Calculated properties

Within DFT-r2SCAN, a Br substitutional on N (Br_N) in cubic InN (on 1 of 16 sublattice sites) (remark: doubtful) is found to have a substitution energy of 1.3 eV.

Within MS-PBEl, In substituting for Si (site 2 of 5) in Ge6Si5C [Pmm2] (1 in 20) (remark: doubtful: it includes the strain energy of another functional's geometry) is found to have a substitution energy of 0.3 eV.

Within DFT-PBEsol, a Sn substitutional on In (Sn_In) in ytterbium indium carbide (Yb3InC) [Pm-3m] (on 1 of 8 sublattice sites) is found to have a substitution energy of -1.0 eV.

A Nb substitutional on Ta (Nb_Ta) in zirconium tantalum iridium silicide (ZrTaIr2Si2) [P2_1/m] (on 1 of 4 sublattice sites) was studied in DFT-r2SCAN, where its substitution energy equals -0.2 eV.

A Ga substitutional on Si (Ga_Si) in Mn2LaBSi2 [P4/mmm] (on 1 of 8 sublattice sites) was studied in r2SCAN+rVV10 (remark: doubtful), where its substitution energy equals 0.0 eV.

A S substitutional on Cl (S_Cl) in Rb2GeCl4Br2 [I4/mmm] (on 1 of 16 sublattice sites) was studied in DFT-HSE06 (remark: doubtful: it includes the strain energy of another functional's geometry), where its substitution energy equals 3.0 eV.

Within DFT-HSE06, a Cl substitutional on Se (Cl_Se) (site 2 of 3) in Rb2Sb2SSe3 [P1] (on 1 of 12 sublattice sites) is found to have a substitution energy of -0.4 eV.

A N substitutional on S (N_S) in Zn3CdS2Se2 [P-4m2] (on 1 of 8 sublattice sites) was studied in r2SCAN+D3(BJ), where its substitution energy equals 3.6 eV.

Te substituting for Pt in 1T-PtSe2 [P-3m1] (1 in 9) was studied in DFT (LDA) (remark: doubtful: it includes the strain energy of another functional's geometry), where its substitution energy equals 1.2 eV.

Within r2SCAN+D3(BJ), a Cd substitutional on W (Cd_W) in α-WC (on 1 of 18 sublattice sites) is found to have a substitution energy of 6.1 eV.

A B substitutional on C (B_C) (next to 6 Nb) in NbTiCAs [P-3m1] (on 1 of 8 sublattice sites) was studied in r2SCAN+SOC, where its substitution energy equals 0.1 eV.

A Be substitutional on Sn (Be_Sn) in MnSn2 intermetallic [I4/mcm] (on 1 of 16 sublattice sites) was studied in PET-OMat-S (machine-learned potential), where its substitution energy equals 1.3 eV.

Within DFT-r2SCAN, an Au substitutional on Pt (Au_Pt) in platinum nickel selenide (Pt3NiSe8) [R-3m] (on 1 of 12 sublattice sites) (remark: doubtful: it includes the strain energy of another functional's geometry) is found to have a substitution energy of 1.8 eV.

Within DFT-r2SCAN, an In substitutional on Cd (In_Cd) in ytterbium cadmium sulfide (Yb2CdS4) [I4_1/amd] (on 1 of 4 sublattice sites) is found to have a substitution energy of -1.1 eV.

Within DFT-HSE06, a Rh substitutional on Si (Rh_Si) in thortveitite-type Y2Si2O7 (on 1 of 6 sublattice sites) is found to have a substitution energy of 9.2 eV.

A Sn substitutional on As (Sn_As) (next to 1 As and 3 Re) in rhenium arsenide (Re3As7) [Im-3m] (on 1 of 28 sublattice sites) was studied in DFT (LDA) (remark: doubtful: it includes the strain energy of another functional's geometry), where its substitution energy equals -0.2 eV.

Within DFT (LDA), an I substitutional on Te (I_Te) (6-fold site) in δ-Sb2Te (on 1 of 12 sublattice sites) (remark: doubtful: it includes the strain energy of another functional's geometry) is found to have a substitution energy of -0.2 eV.

Within r2SCAN+D3(BJ), Bi substituting for Hf (next to 6 Se) in Hf2SSe3 [P3m1] (1 in 8) is found to have a substitution energy of 4.8 eV.

A La substitutional on Yb (La_Yb) in YbHg2 intermetallic [P6/mmm] (on 1 of 12 sublattice sites) was studied in PET-OMat-S (machine-learned potential), where its substitution energy equals -0.2 eV.

Within DFT-r2SCAN, a Rh substitutional on Fe (Rh_Fe) in lithium lanthanum iron oxide (LiLa2FeO6) [R-3] (on 1 of 4 sublattice sites) (remark: not the ground state) is found to have a substitution energy of 2.6 eV.

An Y substitutional on Sc (Y_Sc) in scandium rhodium germanide (ScRhGe) [Pnma] (on 1 of 8 sublattice sites) was studied in DFT-HSE06, where its substitution energy equals 0.2 eV.

Within SevenNet-l3i5 (machine-learned potential), an Ag substitutional on Rh (Ag_Rh) (4-fold site) in La2Rh3CuAl4 intermetallic [P-4m2] (on 1 of 12 sublattice sites) is found to have a substitution energy of 1.2 eV.

Within PET-OMat-S (machine-learned potential), a Fe substitutional on Co (Fe_Co) in CoPt6In intermetallic [Pmmm] (on 1 of 4 sublattice sites) is found to have a substitution energy of -0.7 eV.

A Cu substitutional on Mg (Cu_Mg) (site 3 of 3) in Ca2Mg9La intermetallic [C2/m] (on 1 of 27 sublattice sites) was studied in SOGGA11 (remark: doubtful: it includes the strain energy of another functional's geometry), where its substitution energy equals 0.2 eV.

Within DFT (LDA), Pb substituting for In in Zr5In2Sn [I4/mcm] (1 in 8) (remark: doubtful: it includes the strain energy of another functional's geometry) is found to have a substitution energy of -0.3 eV.

An As substitutional on S (As_S) in Cd4SSe3 [Pmm2] (on 1 of 4 sublattice sites) was studied in DFT-PBEsol, where its substitution energy equals 2.2 eV.

Se substituting for Te (next to 2 Cd and 2 Mg) in Mg3CdTe4 [P-4m2] (1 in 16) was studied in DFT-r2SCAN, where its substitution energy equals -0.5 eV.

Within DFT-PBEsol, Al substituting for Zn (site 2 of 4) in Hg2Zn4S3Se3 [P1] (1 in 8) is found to have a substitution energy of 0.5 eV.

Within DFT-HSE06, a Hf substitutional on Zr (Hf_Zr) (site 2 of 2) in D024 Pt3Zr [P6_3/mmc] (on 1 of 8 sublattice sites) is found to have a substitution energy of -0.1 eV.

A Sn substitutional on Zn (Sn_Zn) in Sc2ZnAl3 intermetallic [P6_3/mmc] (on 1 of 6 sublattice sites) was studied in r2SCAN+D3(BJ), where its substitution energy equals 0.3 eV.

Within DFT-HSE06, a Bi substitutional on Ge (Bi_Ge) (site 4 of 5) in tin germanide (SnGe5) [P6_3mc] (on 1 of 40 sublattice sites) (remark: doubtful: it includes the strain energy of another functional's geometry) is found to have a substitution energy of 1.0 eV.

A Lu substitutional on Sc (Lu_Sc) in barium scandium zirconium oxide (Ba3Sc2ZrO9) [P-3m1] (on 1 of 4 sublattice sites) was studied in AM05 (remark: doubtful: it includes the strain energy of another functional's geometry), where its substitution energy equals 0.4 eV.